Task: estimate the r2SCAN+rVV10 result for C7H5Cl2FN2O3 (space group P-1).
Answer: elastic stiffness C24 -2.7 GPa, elastic stiffness C25 -0.8 GPa, elastic stiffness C26 5.4 GPa, elastic stiffness C34 -2.1 GPa, elastic stiffness C35 -4.4 GPa and elastic stiffness C36 4.1 GPa

Task: estimate the r2SCAN+rVV10 result for Ca6As3P (space group P21/c).
Answer: elastic stiffness C44 17.9 GPa, elastic stiffness C55 4.9 GPa, elastic stiffness C66 24.4 GPa, elastic stiffness C15 -1.9 GPa, elastic stiffness C25 -3.7 GPa and elastic stiffness C35 0.5 GPa

Q: What does r2SCAN give for ScHfTi2N4 (space group P2/m)?
A: The elastic stiffness C46 is 19.7 GPa.

Task: estimate the r2SCAN result for Sc3IrZn2 (space group Cmmm).
Answer: elastic stiffness C11 187 GPa, elastic stiffness C12 29.5 GPa, elastic stiffness C13 88.4 GPa, elastic stiffness C22 197 GPa, elastic stiffness C23 94.6 GPa and elastic stiffness C33 133 GPa